Calculated properties

Calculations on HfZr2TiN4 in P3m1, #156 with r2SCAN yield a density of states within about 0.4 eV of the Fermi level of 0.281 states/eV per atom.
With SCAN+rVV10, we obtain for substitutional hafnium on the titanium site (HfTi) (3-fold site) in Ti4W4C5 in R3m, #160 (sublattice concentration 1/8) a density of states within about 0.4 eV of the Fermi level of 0.437 states/eV per atom.